DFT results

| Compound | System | Method | Remark | Result |
|---|---|---|---|---|
| regular Sn-Al bond with added F near the interface of amorphous Al2O3 on SnO(001) | distance from interface 1 into the SnO: 0.7 Å | r2SCAN+rVV10 | one site in one model; the passivant doesn't stay bonded at the defect; not checked against measurements | passivation reaction energy (negative if exothermic) exchanging atoms with F2 molecules (Fermi level at mid-gap of SnO) -3.82 eV; passivation reaction energy (negative if exothermic) from HF, releasing 1/2 H2 (Fermi level at mid-gap of SnO) -1.01 eV |
| O vacancy with 2 added F near the a-HfO$_2$/a-SiO$_2$ interface (model 2) | 1.0 angstroms inside the HfO$_2$ (amorphous) from interface 1 | HSE06 | one site in one model; a lower structure may be missing; not checked against measurements | passivation reaction energy (negative if exothermic) exchanging atoms with F2 molecules (Fermi level at mid-gap of amorphous HfO2) -8.54 eV; passivation reaction energy (negative if exothermic) from 2 HF, releasing H2 (Fermi level at mid-gap of amorphous HfO2) -2.73 eV |
| oxygen vacancy with an added fluorine atom near the interface of amorphous Al$_2$O$_3$ deposited on β-Ga$_2$O$_3$($\bar{2}$01) | 5.0 angstroms inside the Al$_2$O$_3$ (amorphous) from interface 1 | HISS | one site in one model; a lower structure may be missing; not checked against measurements | passivation reaction energy (negative if exothermic) exchanging atoms with F2 molecules (Fermi level at mid-gap of β-Ga2O3) -3.55 eV; passivation reaction energy (negative if exothermic) from HF, releasing 1/2 H2 (Fermi level at mid-gap of β-Ga2O3) -0.50 eV |
| •In≡As2O dangling bond with an added F, near the Al$_2$O$_3$/InAs(001) interface with In termination | 0.5 Å into InAs from its cation-terminated (001) underside, which forms interface 2 with Al$_2$O$_3$ | HSE06 | one site in one model; a nearby site is lower; a lower state of another sort isn't counted; the site was built around H, so may be tight; a lower structure may be missing; the passivant also bonds to other atoms; includes a wider rearrangement of the stack; not checked against measurements | passivation reaction energy (negative if exothermic) exchanging atoms with F2 molecules (Fermi level at mid-gap of InAs) -3.13 eV; passivation reaction energy (negative if exothermic) from HF, releasing 1/2 H2 (Fermi level at mid-gap of InAs) -0.22 eV |